DFT results

[GGA-PBEsol] Ga3S4 (C2/m, no. 12): incompressibility = 66 GPa
[rigid-ion Morse (force field)] MgAl2O4 spinel, ε = +1.5% along [111], all other strain components zero: total energy per atom referenced to zero strain = 2.415 meV/atom, uniaxial stress (+ tensile, − compressive) = 5.452 GPa